formula  method  remark  energy change of the surface reaction, each species adsorbed on its own [eV]
CH₃NHCH* → CH₃NHC* + H* on Mo(110)  r2SCAN+rVV10//rev-vdW-DF2  not checked against measurements  -0.62
CH₃C(C)C(CH₂)CH₃* → CH₃C(CH₂)C(C)CH₂* + H* on Ru(10-15)  r2SCAN+rVV10//rev-vdW-DF2  not checked against measurements  -0.47